Simulation summary

* CaCrO3 in C2/c: r²SCAN+U ⟨V_Bader⟩(Ca) 11.1 Å^3, ⟨V_Bader⟩(Cr) 6.6 Å^3, ⟨V_Bader⟩(O) 11.6 Å^3
* PtIn₁₀Se₁₀ in Pbam, No. 55: r²SCAN+rVV10 ⟨V_Bader⟩(Pt) 27.3 Å^3, ⟨V_Bader⟩(In) 21.6 Å^3, ⟨V_Bader⟩(Se) 31.4 Å^3
* Sr₃RhGe₃ in Cmcm, No. 63: r²SCAN ⟨V_Bader⟩(Sr) 20.3 Å^3, ⟨V_Bader⟩(Rh) 28.1 Å^3, ⟨V_Bader⟩(Ge) 29.0 Å^3
* Y6AuSe3S2 in C2/m: r²SCAN ⟨V_Bader⟩(Y) 15.7 Å^3, ⟨V_Bader⟩(Au) 36.4 Å^3, ⟨V_Bader⟩(Se) 31.8 Å^3, ⟨V_Bader⟩(S) 28.0 Å^3
* K2Mg3Cl8 in C2/m: r²SCAN+rVV10 ⟨V_Bader⟩(K) 20.9 Å^3, ⟨V_Bader⟩(Mg) 5.5 Å^3, ⟨V_Bader⟩(Cl) 32.7 Å^3
* Sr₃Ca₄Ag₄ in Immm, No. 71: r²SCAN ⟨V_Bader⟩(Sr) 24.4 Å^3, ⟨V_Bader⟩(Ca) 19.9 Å^3, ⟨V_Bader⟩(Ag) 52.7 Å^3
* BaLu₂Te₄ in Pnma, No. 62: r²SCAN+rVV10 ⟨V_Bader⟩(Ba) 28.2 Å^3, ⟨V_Bader⟩(Lu) 15.9 Å^3, ⟨V_Bader⟩(Te) 44.3 Å^3
* Sn₃(PO₄)₂ in C2/c, No. 15: r²SCAN ⟨V_Bader⟩(Sn) 23.9 Å^3, ⟨V_Bader⟩(P) 2.8 Å^3, ⟨V_Bader⟩(O) 16.0 Å^3
* BaAuBi in I4₁md, No. 109: r²SCAN+rVV10 ⟨V_Bader⟩(Ba) 29.0 Å^3, ⟨V_Bader⟩(Au) 32.5 Å^3, ⟨V_Bader⟩(Bi) 36.7 Å^3
* Sr2Pt3InGe4 in P-4m2: r²SCAN ⟨V_Bader⟩(Sr) 18.1 Å^3, ⟨V_Bader⟩(Pt) 25.3 Å^3, ⟨V_Bader⟩(In) 20.1 Å^3, ⟨V_Bader⟩(Ge) 18.4 Å^3
* BaH2S8 in P-1: r²SCAN+rVV10 ⟨V_Bader⟩(Ba) 28.6 Å^3, ⟨V_Bader⟩(H) 6.4 Å^3, ⟨V_Bader⟩(S) 26.3 Å^3
* CaAu₂Zn in R3̄m, No. 166: r²SCAN ⟨V_Bader⟩(Ca) 14.0 Å^3, ⟨V_Bader⟩(Au) 27.7 Å^3, ⟨V_Bader⟩(Zn) 15.4 Å^3
* K₃Au₃Cl₈ in C2/c, No. 15: r²SCAN+rVV10 ⟨V_Bader⟩(K) 22.2 Å^3, ⟨V_Bader⟩(Au) 21.6 Å^3, ⟨V_Bader⟩(Cl) 29.6 Å^3
* Tl₄PbI₆ in Pbam, No. 55: r²SCAN+rVV10 ⟨V_Bader⟩(Tl) 31.1 Å^3, ⟨V_Bader⟩(Pb) 26.6 Å^3, ⟨V_Bader⟩(I) 46.1 Å^3
* CaPd₂Ag₄ in I4/mmm, No. 139: r²SCAN ⟨V_Bader⟩(Ca) 13.7 Å^3, ⟨V_Bader⟩(Pd) 18.6 Å^3, ⟨V_Bader⟩(Ag) 19.6 Å^3
* Ni7Ir3Si4 in C2/m: r²SCAN ⟨V_Bader⟩(Ni) 10.4 Å^3, ⟨V_Bader⟩(Ir) 16.8 Å^3, ⟨V_Bader⟩(Si) 9.8 Å^3
* SrSnS₃ in Pnma, No. 62: r²SCAN ⟨V_Bader⟩(Sr) 18.5 Å^3, ⟨V_Bader⟩(Sn) 14.8 Å^3, ⟨V_Bader⟩(S) 27.2 Å^3
* BaNd₂ZnS₅ in I4/mcm, No. 140: r²SCAN ⟨V_Bader⟩(Ba) 26.3 Å^3, ⟨V_Bader⟩(Nd) 18.5 Å^3, ⟨V_Bader⟩(Zn) 12.3 Å^3, ⟨V_Bader⟩(S) 27.4 Å^3
* CsBaCrCl₆ in P312, No. 149: r²SCAN+U+rVV10 ⟨V_Bader⟩(Cs) 39.4 Å^3, ⟨V_Bader⟩(Ba) 28.1 Å^3, ⟨V_Bader⟩(Cr) 9.2 Å^3, ⟨V_Bader⟩(Cl) 34.4 Å^3
* Sc2Ag2Al in Cmmm: r²SCAN ⟨V_Bader⟩(Sc) 12.6 Å^3, ⟨V_Bader⟩(Ag) 23.8 Å^3, ⟨V_Bader⟩(Al) 23.7 Å^3
* ScMn₂Ni₉ in P4/mmm, No. 123: r²SCAN ⟨V_Bader⟩(Sc) 9.2 Å^3, ⟨V_Bader⟩(Mn) 10.1 Å^3, ⟨V_Bader⟩(Ni) 12.2 Å^3
* Y2Rh2CuSi3 in Amm2: r²SCAN ⟨V_Bader⟩(Y) 15.1 Å^3, ⟨V_Bader⟩(Rh) 18.9 Å^3, ⟨V_Bader⟩(Cu) 18.6 Å^3, ⟨V_Bader⟩(Si) 16.8 Å^3
* CrCo3Ni in P-1: r²SCAN ⟨V_Bader⟩(Cr) 10.0 Å^3, ⟨V_Bader⟩(Co) 11.3 Å^3, ⟨V_Bader⟩(Ni) 11.3 Å^3
* EuAu₃ in Cmcm, No. 63: r²SCAN ⟨V_Bader⟩(Eu) 19.0 Å^3, ⟨V_Bader⟩(Au) 23.0 Å^3